{"compound": "near-interface oxygen interstitial in HfO2/SiO2/strained Si0.75Ge0.25(001) (lattice-matched in plane to Si)", "system": "0.0 Å into the Si0.75Ge0.25 from interface 1, the upper (001) face of Si0.75Ge0.25 against SiO2, bonded to 2 Si at charge 0, bonded to 2 Si at charge -2, Fermi level at the VBM of Si0.75Ge0.25, against O2 molecules", "method": "HISS", "remark": "one site in one model; its rebonding leaves an atom further out short of a bond; not converged with the cell's size; not checked against measurements", "E^f (q = -1) [eV]": -0.74}
{"compound": "uncovered (111) face of iridium", "system": "C atom (bonded to H and 2 C, and to Ir of the surface; one of 2 alike) of intact adsorbed Pt(MeCp)Me3, coverage 0.98 per nm²", "method": "PBEsol ΔSCF on r2SCAN+rVV10 geometries", "remark": "not checked against measurements", "core-level C 1s binding-energy shift (relative to C bonded to H, 2 C and Pt in gaseous Pt(MeCp)Me3, a mean over 2 such atoms, after adding the adsorbate-free surface's work function) [eV]": -0.58}
{"compound": "TaCl5 on C-type (bixbyite) In2O3(111) after fluorination to 3.4 bridging F per square nanometre", "system": "coverage 0.56 per nm², intact", "method": "r2SCAN+rVV10", "remark": "a bond of the surface opens", "adsorbate net charge from Bader analysis [e]": -0.08, "adsorption-induced vacuum level shift [eV]": 0.42}
{"compound": "amorphous In-Ga-Zn-O (In:Ga:Zn = 5:1:3)", "system": "O atom (bonded to 2 In and 2 Zn; to 3 In and 2 Zn without the defect; 2.63 Å from the defect) at an O vacancy holding one H (charge -1; as H on metal; the missing O was bonded to 3 In and 1 Zn; nearest metals In at 2.0 Å, In at 2.0 Å, Zn at 2.3 Å, In at 2.5 Å and In at 3.7 Å)", "method": "r2SCAN", "remark": "such values missed their lab check; a learned potential made the glass; it may ionize in a larger cell; metals trap two of the electrons, and in HSE06 such forms are almost never as stable as charge +1", "¹⁷O QCC (C_Q) [MHz]": -1.65, "quadrupolar asymmetry parameter η_Q": 0.70}
{"compound": "surface reaction NH3* → NH2* + H* over Ru(10-15) at a Me-amd coverage of 2.4 per nm²", "system": "1.69 nm² cell, Me-amd: N,N'-dimethylacetamidinate", "method": "optB88-vdW//rev-vdW-DF2", "remark": "not checked against measurements", "reaction energy relative to isolated adsorbed species, without coadsorbate interactions [eV]": -0.37}
{"compound": "ZnMgSe2", "space_group": "P-4m2", "system": "calcium-for-zinc substitution, an ordered alloy", "method": "DD-RSH-CAM", "nearest-neighbour distance d_NN of Ca (neighbour: Se), charge +2 [Å]": 2.74, "Ca dopant offset from the lattice site at q = +2 [Å]": 1.57, "nearest-neighbour distance d_NN of Ca (neighbour: Se), charge 0 [Å]": 2.73, "Ca dopant offset from the lattice site at q = 0 [Å]": 0.01}
{"compound": "L10 TiAl(101) / 7.2 F atoms per nm² / L10 TiAl(101) junction", "system": "listed from the bottom up, close-packed rows parallel, the two leads aligned", "method": "RPBE", "remark": "the same calculation in r2SCAN missed its lab check; an idealized interface; the parted faces rebuild", "work of separation at the weakest cut [J/m^2]": 0.93}
{"compound": "single interstitial In atom in a-Ti35Al15N50", "system": "relaxed from the largest voids, mean over sites", "method": "PBEsol on r2SCAN geometries", "remark": "the same calculation in r2SCAN missed its lab check; a learned potential made the glass; other atoms move most in some hops; single hops understate the barrier to diffusion", "minimum migration energy for one hop [eV]": 1.31, "E_sol at the saddle point of the easiest hop, referenced to bulk In [eV]": 3.31}